Computed values

1. dissociative electron capture by gaseous MoI2 to give MoI⁻ and atomic iodine: PBE0-D3(BJ)//ωB97X-D3(BJ) (remark: not checked against measurements) thermochemical threshold energy at 0 K 1.17 eV
2. the gas-phase dissociative ionization e⁻ + GeF2Cl2 → GeFCl2⁺ + F + 2 e⁻: B2GP-PLYP-D3(BJ)//ωB97X-D3(BJ) (remark: not checked against measurements) thermochemical threshold energy at 0 K 14.02 eV
3. gas-phase dissociative electron attachment e⁻ + MoCp2Me2 → MoCpMe2 + Cp⁻: PBE0-D3(BJ)//ωB97X-D3(BJ) (remark: not checked against measurements; a ground state's spin is unsure) thermochemical threshold energy at 0 K 1.79 eV
4. electron-induced loss of a singly charged chlorine cation from gas-phase WFCl2 leaving neutral WFCl and 2 free electrons: ωB97M-V//ωB97X-D3(BJ) (remark: not checked against measurements; includes a large, rough spin-orbit shift; a ground state's spin is unsure) thermochemical threshold energy at 0 K 17.06 eV
5. the gas-phase dissociative ionization e⁻ + SnMe(OMe)3 → SnMe(OMe)2⁺ + OCH3 + 2 e⁻: B2GP-PLYP-D3(BJ)//ωB97X-D3(BJ) (remark: not checked against measurements) thermochemical threshold energy at 0 K 10.24 eV
6. gas-phase dissociative ionization e⁻ + GaH(NMe3) → Ga(NMe3)⁺ + H + 2 e⁻: ωB97M-V//ωB97X-D3(BJ) (remark: not checked against measurements) thermochemical threshold energy at 0 K 7.59 eV
7. the gas-phase dissociative electron attachment e⁻ + CH3CF=CH2 → CH3CFCH⁻ (as loosely held pieces) + H, parent molecule: 2-fluoropropene: r2SCAN-D4//ωB97X-D3(BJ) (remark: not checked against measurements) thermochemical threshold energy at 0 K 2.94 eV
8. gas-phase dissociative ionization e⁻ + ZnH(NMe2) → ZnH⁺ + NMe2 + 2 e⁻: B2GP-PLYP-D3(BJ)//ωB97X-D3(BJ) (remark: not checked against measurements) thermochemical threshold energy at 0 K 10.88 eV